- monoclinic NpPbK₂Cl₈ (P2/m, no. 10): r2SCAN+rVV10 hole mass (at 2° from the normal to the bc plane) 2.1 m_e, hole mass (at 2° from c) 2.3 m_e, hole mass (along b) 6.2 m_e
- Sr2CrF8 (C2/m): r2SCAN+U hole mass (along c) 4.9 m_e